DFT results

Task: estimate the DFT (r2SCAN) result for Ba3Cu2O5 (Cmcm).
Answer: mass density 6.10 g/cm³, decomposition energy ΔE_d (compound minus competing phases) 7 meV atom⁻¹ and crystal binding energy relative to isolated atoms 4.86 eV per atom

Task: estimate the DFT (r2SCAN) result for Li3AlF6 (C2/m).
Answer: mass density 2.83 g/cm³, decomposition energy ΔE_d (compound minus competing phases) 48 meV atom⁻¹ and crystal binding energy relative to isolated atoms 4.79 eV per atom

As measured, SnO (P4/nmm) has a density of 6.45 g/cm³ (given as specific gravity) and a cohesive energy of 4.3 eV per atom (heat of atomization of crystalline solid).
Q: What does r2SCAN+rVV10 give for SnO (P21/c)?
A: The mass density is 5.86 g/cm³, the decomposition energy ΔE_d (compound minus competing phases) is 61 meV atom⁻¹ and the crystal binding energy relative to isolated atoms is 4.56 eV per atom.

When AgBiO3 (R-3) is measured, the density is 8.18 g/cm³ (ilmenite-type, 296 K, from unit cell, neutron powder diffraction).
Task: estimate the r2SCAN+rVV10 result for ilmenite-type AgBiO3.
Answer: mass density 8.41 g/cm³, decomposition energy ΔE_d (compound minus competing phases) 72 meV atom⁻¹, crystal binding energy relative to isolated atoms 3.56 eV per atom and electronic DOS g(E_F) 0.17 per eV per atom

Task: estimate the r2SCAN+U result for Ni2Hf2Ti3O12 (Pc).
Answer: mass density 6.44 g/cm³ and decomposition energy ΔE_d (compound minus competing phases) 73 meV atom⁻¹

Task: estimate the DFT (r2SCAN) result for In2B (C2).
Answer: mass density 6.37 g/cm³, crystal binding energy relative to isolated atoms 3.61 eV per atom and electronic DOS g(E_F) 0.30 per eV per atom

Task: estimate the DFT (r2SCAN) result for MnCoIr2 (P4/mmm).
Answer: mass density 15.80 g/cm³, decomposition energy ΔE_d (compound minus competing phases) 80 meV atom⁻¹, crystal binding energy relative to isolated atoms 5.71 eV per atom and electronic DOS g(E_F) 0.75 per eV per atom

Task: estimate the r2SCAN+U+rVV10 result for CuCoAsO5 (P21/c).
Answer: mass density 6.22 g/cm³ and decomposition energy ΔE_d (compound minus competing phases) 17 meV atom⁻¹